## SnBiSbTe4, neutral V_Sb in a sheet, 28-atom cell, μi = μi(pure element)
PBE results
defect formation enthalpy ΔHf: 1.97 eV

## AlB2-type HfB2 [P6/mmm], Ga substituting for B, 1 in 16
rSCAN results
remark: doubtful: it includes the strain energy of another functional's geometry
substitution energy E_sub: 3.26 eV

## Mg2HfTiO6 [P4/mmm]
LAK results
conduction-band effective mass: 0.33 m0

## orthorhombic lanthanum lutetium oxide, (100) face, 8.8-Å-thick slab
PET-MAD-S 1.6+D3(BJ) (machine-learned potential) results
surface energy: 1.45 J m-2